Compound	Space group	Theory	Result
monoclinic Cs3Se6TbTm2	C2/m, No. 12	r2SCAN+rVV10	Tm–Se nearest-neighbor distance 2.84 Å; Tb–Se nearest-neighbor distance 2.88 Å; Cs–Se nearest-neighbor distance 3.54 Å
tetragonal LaSbSc	P4/nmm, No. 129	r2SCAN+rVV10	Sc–Sb nearest-neighbor distance 3.04 Å; La–Sb nearest-neighbor distance 3.29 Å
orthorhombic BaO11Ti6	Cmc2_1, No. 36	r2SCAN+U	Ti–O nearest-neighbor distance 1.83 Å; Ba–O nearest-neighbor distance 2.64 Å
Pb5H2Cl12	P-1	r2SCAN+rVV10	H–Cl nearest-neighbor distance 1.33 Å; Pb–Cl nearest-neighbor distance 2.79 Å
monoclinic Ba3O9Sn2V	C2/m, No. 12	r2SCAN+U	V–O nearest-neighbor distance 1.89 Å; Sn–O nearest-neighbor distance 2.04 Å; Ba–O nearest-neighbor distance 2.83 Å
orthorhombic In3Pt2Sc2Y	Amm2, No. 38	r²SCAN	Sc–Pt nearest-neighbor distance 2.81 Å; Pt–In nearest-neighbor distance 2.86 Å; Y–Pt nearest-neighbor distance 2.91 Å; shortest In–In bond length 3.01 Å
tetragonal Au5Li2Pt	I4/mmm, No. 139	r²SCAN	shortest Au–Au bond length 2.82 Å; Li–Au nearest-neighbor distance 2.82 Å; Pt–Au nearest-neighbor distance 2.82 Å
C5H3N3OS	C2/c	r2SCAN+rVV10	C–H nearest-neighbor distance 1.08 Å; shortest N–N bond length 1.12 Å; C–O nearest-neighbor distance 1.22 Å; shortest C–C bond length 1.38 Å; C–S nearest-neighbor distance 1.70 Å
orthorhombic FeNiPt2	Cmmm, No. 65	r²SCAN	Fe–Pt nearest-neighbor distance 2.65 Å; Ni–Pt nearest-neighbor distance 2.65 Å
rhombohedral Al3As5Ba3	R-3c, No. 167	r2SCAN+rVV10	Al–As nearest-neighbor distance 2.41 Å; Ba–As nearest-neighbor distance 3.21 Å
MgCrPuO6	P-31c	r2SCAN+U	Cr–O nearest-neighbor distance 1.94 Å; Mg–O nearest-neighbor distance 2.05 Å; Pu–O nearest-neighbor distance 2.05 Å
orthorhombic RhZn3	Pmmn, No. 59	r²SCAN	shortest Zn–Zn bond length 2.59 Å; Rh–Zn nearest-neighbor distance 2.60 Å
tetragonal La4O2P3Sr2	I4/mmm, No. 139	r2SCAN+rVV10	La–O nearest-neighbor distance 2.44 Å; Sr–O nearest-neighbor distance 2.44 Å; La–P nearest-neighbor distance 3.05 Å; Sr–P nearest-neighbor distance 3.10 Å
orthorhombic Ce2KSe4	Imma, No. 74	r2SCAN+rVV10	Ce–Se nearest-neighbor distance 2.91 Å; K–Se nearest-neighbor distance 3.22 Å
tetragonal ThCmO4	I4_1/amd, No. 141	r²SCAN	minimum Cm–O interatomic distance 2.37 Å; Th–O nearest-neighbor distance 2.40 Å
MgGaO(BO3)	Pnma	r²SCAN	B–O nearest-neighbor distance 1.33 Å; Ga–O nearest-neighbor distance 1.96 Å; Mg–O nearest-neighbor distance 1.98 Å
tetragonal GaGeTa4	P4/mcc, No. 124	r²SCAN	shortest Ga–Ga bond length 2.58 Å; shortest Ge–Ge bond length 2.58 Å; Ta–Ge nearest-neighbor distance 2.68 Å
orthorhombic As3Pd5Sr	Cmcm, No. 63	r²SCAN	Pd–As nearest-neighbor distance 2.39 Å; Sr–As nearest-neighbor distance 3.35 Å
orthorhombic Br6MoRb2Tl	Pmmn, No. 59	r2SCAN+U+rVV10	Mo–Br nearest-neighbor distance 2.61 Å; Tl–Br nearest-neighbor distance 3.13 Å; Rb–Br nearest-neighbor distance 3.48 Å
Fr2NaGdF6	Fm-3m	r²SCAN	Gd–F nearest-neighbor distance 2.23 Å; Na–F nearest-neighbor distance 2.37 Å; Fr–F nearest-neighbor distance 3.25 Å
Y2CoIrGa4	Amm2	r²SCAN	Co–Ga nearest-neighbor distance 2.48 Å; shortest Ga–Ga bond length 2.52 Å; Ir–Ga nearest-neighbor distance 2.57 Å; Y–Ir nearest-neighbor distance 2.87 Å; Y–Co nearest-neighbor distance 2.90 Å
orthorhombic Ga2NiPd6	Fmmm, No. 69	r²SCAN	Pd–Ga nearest-neighbor distance 2.52 Å; Ni–Pd nearest-neighbor distance 2.59 Å
tetragonal La2Rh4Sb3Zn	P-4m2, No. 115	r²SCAN	Rh–Sb nearest-neighbor distance 2.57 Å; Rh–Zn nearest-neighbor distance 2.58 Å; La–Sb nearest-neighbor distance 3.40 Å
cubic mercury (Hg)	Im-3m, No. 229	r²SCAN	shortest Hg–Hg bond length 3.27 Å
orthorhombic CoCu2GdO7Ra2	Pmmm, No. 47	r2SCAN+U	Co–O nearest-neighbor distance 1.79 Å; Cu–O nearest-neighbor distance 1.96 Å; Gd–O nearest-neighbor distance 2.43 Å; Ra–O nearest-neighbor distance 2.80 Å
rhombohedral Fe2Ni15Y2	R-3m, No. 166	r²SCAN	shortest Fe–Fe bond length 2.28 Å; shortest Ni–Ni bond length 2.36 Å; Y–Ni nearest-neighbor distance 2.91 Å
triclinic C6H14N4S2	P-1, No. 2	r2SCAN+rVV10	H–N nearest-neighbor distance 1.04 Å; C–H nearest-neighbor distance 1.09 Å; C–N nearest-neighbor distance 1.18 Å; C–S nearest-neighbor distance 1.62 Å
tetragonal AgRh2Si	P4/mmm, No. 123	r²SCAN	Rh–Si nearest-neighbor distance 2.45 Å; shortest Ag–Ag bond length 2.87 Å
hexagonal Ga3Nb3Sb3Ti7	P-62m, No. 189	r²SCAN	shortest Ti–Ti bond length 2.52 Å; Nb–Ga nearest-neighbor distance 2.68 Å; Ti–Sb nearest-neighbor distance 2.75 Å
hexagonal GaSiY	P6_3/mmc, No. 194	r²SCAN	Ga–Si nearest-neighbor distance 2.36 Å; Y–Ga nearest-neighbor distance 3.09 Å; Y–Si nearest-neighbor distance 3.09 Å
Ba4PtIn	P21/m	r²SCAN	Ba–Pt nearest-neighbor distance 3.16 Å; Ba–In nearest-neighbor distance 3.41 Å
triclinic Au2F5	P-1, No. 2	r²SCAN	Au–F nearest-neighbor distance 1.91 Å